Formula	Symmetry	Functional	Mean atomic volume [Å3/atom]
intermetallic Ba3Sr2Pd	Immm, #71	PET-OMat-S (machine-learned potential)	53.2
Cs4Pb2Cl4I3Br	Amm2	PBEsol	41.9
CuHg2AlSe4	I-4	LDA	24.0
intermetallic Zr2TaVNb12	Imm2, #44	PBEsol	17.7